First-principles data

zinc-blende BP in F-43m, element: P / r2SCAN, with a core hole / mean P 2p3/2 core-level binding energy from core-hole calculations: 129.20 eV / site-to-site spread in P 2p3/2 binding energy (max − min): 0.00 eV